Simulation summary

PBE0-D3(BJ) predicts that the gas-phase reaction GeMe2F2 → GeMe2F + F has a Ge-F distance to the leaving ligand in the reactant of 1.733 Å, a total Wiberg-Mayer bond order to the leaving ligand of 0.66, a relaxed force constant of the bond that breaks of 424 N/m, a Bader charge on the leaving ligand in the reactant of -0.74 e and an electronic dissociation energy to unrelaxed fragments of 558 kJ/mol.

PBE0-D3(BJ) gives the gas-phase reaction GeF → Ge + F a Ge-F distance to the leaving ligand in the reactant of 1.752 Å, a total Wiberg-Mayer bond order to the leaving ligand of 0.82, a relaxed force constant of the bond that breaks of 388 N/m, a Bader charge on the leaving ligand in the reactant of -0.73 e and an electronic dissociation energy to unrelaxed fragments of 505 kJ/mol.